Calculations on iridium substituting for bismuth in monoclinic BiSbTe₃ (space group #10) (ordered phase of the alloy, optimal growth conditions for incorporation, chemical potentials of -1.13 eV (Ir) and -0.67 eV (Bi) relative to their elemental references) with r2SCAN+rVV10 with HSE06 band edges (remark: an unsure finite-size correction; not checked against measurements) yield a formation energy with Fermi level at valence band top (charge 0) of 1.19 eV and a formation energy with Fermi level in mid gap of 1.19 eV.